Computed values

ωB97M-V/SMD//B3LYP-D4 with no outer waters run on aqueous [Fe(C2H8N2)2(H2O)2]³⁺, octahedral, doublet, ligand bound by 4 amine N; ligand, in any protonation state: ethylenediamine finished: lowest Wiberg bond order from Fe to the ligand's amine N = 0.40, highest Wiberg bond order from Fe to the ligand's amine N = 0.47, smallest WBI between Fe and a coordinated water molecule = 0.27, WBI_max(Fe–OH₂) = 0.30